Sc2Zn16Al (R3m) was studied in r²SCAN, where its interband ε2 (3 eV) equals 26 and its interband ε2 (5 eV) equals 5.0. Within r²SCAN, FeMo₅Nb₆ (Immm) is found to have a calculated band gap of 0.00 eV. Na2N2O3·H2O (Pbcm) was studied in r²SCAN, where its volume equals 10.1 Å³/atom. UNiBaS₄ (P1̄) was studied in r²SCAN, where its volume equals 23.4 Å³/atom. Within r²SCAN, YSc2MgPt4 (R-3m) is found to have a resistivity times mean free path along worst axis of 12.1 ×10⁻¹⁶ Ω m². Within r²SCAN+U, MnSrSbO₆ (P312) is found to have an absorption of a small sphere in water (400 to 700 nm) of 2.4 μm²/μm³ and an absorption of a small sphere in water (700 to 1350 nm) of 8.2 μm²/μm³. Within r²SCAN, ReY₃B₇ (Cmcm) is found to have a states at Fermi level with spin-orbit coupling of 0.30 per eV per atom. Ce2Ti2SiO9 (C2/m) was studied in r²SCAN+U, where its electrons per atom (filled shells, Ce 5d) equals 1.1, its band centre from the valence band top (filled shells, Ce 5d) equals -5.02 eV, its electrons per atom (filled shells, Ce 4f) equals 1.2, its band centre from the valence band top (filled shells, Ce 4f) equals -0.42 eV, its electrons per atom (filled shells, Ti 3d) equals 1.9 and its band centre from the valence band top (filled shells, Ti 3d) equals -5.64 eV. ZnLa₄C (C2/c) was studied in r²SCAN, where its plasma frequency equals 1.82 eV, its rms Fermi velocity equals 2.12 ×10⁵ m/s, its resistivity times mean free path equals 33.8 ×10⁻¹⁶ Ω m², its lowest plasma frequency equals 1.61 eV, its highest plasma frequency equals 2.11 eV and its resistivity times mean free path along best axis equals 25.9 ×10⁻¹⁶ Ω m². Li3Mg2SbO6 (C2/m) was studied in r²SCAN shifted to the HSE06 gap, where its refractive index at long wavelengths equals 1.75, its electronic permittivity equals 3.05, its refractive index at 589 nm equals 1.77, its birefringence at long wavelengths equals 0.026, its birefringence at 589 nm equals 0.027 and its Abbe number equals 54. InCuFrF₆ (Imma) was studied in r²SCAN, where its electron effective mass equals 8.70 m_e. Within r²SCAN, La4Pt3 (R-3c) is found to have a states at the Fermi level of 0.82 per eV per atom. The 99Ru Mössbauer spectrum of V2FeRuSb2 (Pm) was studied in r²SCAN, where its mean isomer shift against Ru metal equals -0.17 mm/s. Within r²SCAN+rVV10, C₁₂H₁₅NO (P2₁) is found to have an elastic constant (C46) of -0.7 GPa. SnLa₃O₆ (Cmc2₁) was studied in r²SCAN, where its mean Bader charge (La) equals 2.13 e, its mean Bader charge (Sn) equals 1.78 e and its mean Bader charge (O) equals -1.36 e. Within r²SCAN, Zn₂AuSrGe (I4mm) is found to have a reflectance (450 nm) of 56 %, a reflectance (550 nm) of 51 %, a reflectance (633 nm) of 47 % and a reflectance (650 nm) of 47 %. Within HSE, Ti₄NiTe₈ (C2/m) is found to have a sizes of the largest moments within atomic spheres (Ni) of 1.17 μB and a sizes of the largest moments within atomic spheres (Ti) of 0.72 μB. Ga₂AuCuTe₄ (I4̄2m) was studied in r²SCAN+rVV10, where its quadrupole coupling size (Ga) equals 3.77 MHz, its highest NQR line (Ga) equals 1.89 MHz, its field gradient Vzz (Te) equals -27.3 ×10²¹ V/m² and its field gradient's asymmetry (Te) equals 0.73. C₃₆H₃₆N₂Si₂ (P1̄) was studied in r²SCAN+rVV10, where its electron mass (along a) equals 1.0 m_e. AgBaSi (Immm) was studied in r²SCAN, where its states at the Fermi level equals 0.56 per eV per atom. C₁₈H₁₄F₂N₂Si (P1̄) was studied in r²SCAN+rVV10, where its electron mass (at 5° from [011]) equals 4.9 m_e, its electron mass (at 7° from [110]) equals 7.3 m_e and its electron mass (at 23° from [1−11]) equals 48 m_e. Within r²SCAN+rVV10, Cd₂Ba₃As₄ (C2/m) is found to have a reflectance (450 nm) of 40 %, a reflectance (550 nm) of 40 %, a reflectance (633 nm) of 37 % and a reflectance (650 nm) of 36 %. Within r²SCAN, Sn₃IrY₃ (C2/m) is found to have a nearest neighbours (Ir–Sn) of 2.65 Å, a nearest neighbours (Sn–Sn) of 2.95 Å, a nearest neighbours (Y–Ir) of 3.04 Å and a nearest neighbours (Y–Sn) of 3.04 Å. RbMoBr3Cl3 (Cm) was studied in r²SCAN+U+rVV10, where its electron density of states mass equals 3.4 m_e, its effective density of conduction states at 300 K equals 1.6e+20 per cm³, its distance to the next conduction band of its spin equals 0.00 eV, its distance to the conduction bottom of the other spin equals 1.00 eV, its hole mass equals 4.7 m_e and its hole density of states mass equals 5.8 m_e.